{"formula": "indium nitride (InN)", "sg": "F-43m", "xc": "PBE", "energy of formation [eV/atom]": 0.09, "expt.": "InN (wurtzite, P63mc): formation enthalpy -21 kJ/mol (298 K)"}
{"formula": "tin lead zirconium oxide (SnPbZr2O6)", "sg": "Pmm2", "xc": "PBE", "energy of formation [eV/atom]": -2.47}
{"formula": "ordered Ta0.5Nb0.5P", "sg": "Imm2", "xc": "LAK", "remark": "doubtful: it includes the strain energy of another functional's geometry", "energy of formation [eV/atom]": -0.97}
{"formula": "FeCo2B", "sg": "Pnma", "xc": "PBEsol", "energy of formation [eV/atom]": -0.25}
{"formula": "strontium lead titanium oxide (SrPbTi2O6)", "sg": "Pmm2", "xc": "MACE-MPA-0 (machine-learned potential)", "energy of formation [eV/atom]": -2.88}
{"formula": "V3Te2Se", "sg": "P-6m2", "xc": "PBEsol", "energy of formation [eV/atom]": -0.10}
{"formula": "BiGaSe2Te", "sg": "R3m", "xc": "r2SCAN+rVV10", "remark": "doubtful: it includes the strain energy of another functional's geometry", "energy of formation [eV/atom]": -0.34}
{"formula": "HfSnSi2O8", "sg": "I-4m2", "xc": "SevenNet-0 (machine-learned potential)", "energy of formation [eV/atom]": -2.66}
{"formula": "ordered Cd0.25Hg0.25Zn0.5Se", "sg": "P3m1", "case": "ordering with P3m1 symmetry, 30% of pairs unlike", "xc": "PET-OMAD-S (machine-learned potential)", "energy of formation [eV/atom]": -0.50}
{"formula": "gallium aluminum arsenide (Ga2AlAs3)", "sg": "Cm", "case": "ordering with Cm symmetry, 44% of pairs unlike", "xc": "PBEsol", "energy of formation [eV/atom]": -0.35}
{"formula": "lithium vanadium oxide (LiV2O4)", "sg": "P21/m", "xc": "vdW-DF", "energy of formation [eV/atom]": -2.52}
{"formula": "Th-Zn compound ThZn2", "sg": "P6/mmm", "xc": "PBEsol", "energy of formation [eV/atom]": -0.26}